First-principles data

compound	space group	case	functional	remark	result
rutile titanium dioxide	#136	Hg(Ti), charge -1, spin 1/2, about Ci symmetry, nucleus: Ti with 6 O at 1.91 to 1.99 Å, 3.56 Å from the atom with the most spin, mean of 2 alike	HSE	this charge is never the stable one	isotropic ⁴⁷Ti hyperfine coupling a -0.10 MHz; axial ⁴⁷Ti hyperfine coupling b (A∥ = a + 2b) -0.33 MHz; quadrupole coupling eQVzz/h of ⁴⁷Ti -14.5 MHz; field-gradient asymmetry η 0.72; net spin on the atom (in its Voronoi cell) 0.001 electrons
tetragonal STO	#140	vanadium dopant on a Ti site, charge -1, spin 1, about C1 symmetry, nucleus: Ti with 6 O at 1.84 to 2.04 Å, 3.85 Å from the atom with the most spin	HSE	hardly checked against measurements for such a metal; some of the distortion may be the host's own	isotropic ⁴⁷Ti hyperfine coupling a 1.22 MHz; axial ⁴⁷Ti hyperfine coupling b (A∥ = a + 2b) -0.11 MHz
beta-Si3N4	P63/m	P on Si's site next to Ti on Si's site, charge -2, spin 1/2, about C1 symmetry, nucleus: Ti with 4 N at 1.93 to 1.99 Å, part of the defect and with the most spin	HSE	transition-metal guests' couplings missed their lab check; much of the isotropic part may be the PAW potential's error; the orbital term is left out, and may be large	isotropic ⁴⁷Ti hyperfine coupling a 33.1 MHz
hafnia	#29	nearest-neighbor Ti(Hf)–Mg(Hf) pair, charge -1, spin 1/2, about C1 symmetry, nucleus: Ti with 7 O at 1.78 to 2.52 Å, part of the defect, 3.53 Å from the atom with the most spin	HSE	transition-metal guests' couplings missed their lab check; this charge is never the stable one; the electron may be partly the host's own	isotropic ⁴⁷Ti hyperfine coupling a 0.04 MHz; axial ⁴⁷Ti hyperfine coupling b (A∥ = a + 2b) -0.08 MHz